Simulation summary

[r²SCAN+rVV10] short-circuited TiN(111)/Al0.67Sc0.33N(0001)/TiN(111) capacitor with a wurtzite film and Ti-terminated electrodes, 8 cation planes thick, ordered alloy with zigzag chains of the rarer cation, at +1% biaxial strain, rock-salt TiN strained to fit the film, abrupt single-domain model, at the interface that the polarization points toward (remark: not checked against measurements): interfacial Sc–Ti contact density (Sc in the film, Ti in the electrode) = 24.8 per nm², shortest distance from a film scandium atom to an electrode titanium atom = 2.78 Å, mean separation of film Sc and electrode Ti atoms in contact across the interface = 3.70 Å, interfacial Al–Ti contact density (Al in the film, Ti in the electrode) = 21.3 per nm², shortest distance from a film aluminum atom to an electrode titanium atom = 3.00 Å, mean separation of film Al and electrode Ti atoms in contact across the interface = 3.02 Å